Calculated properties

| Formula | Case | Functional | Remark | ¹⁷O quadrupolar coupling constant C_Q [MHz] |
|---|---|---|---|---|
| a-InGaZnO4 at a low density of 5.53 g/cm³ | O atom (bonded to 1 In and 3 Zn at 1.99 to 2.15 Å), defect-free, melt-quenched sample 5 | r²SCAN with semicore states | such values missed their lab check; a learned potential made the glass | -2.48 |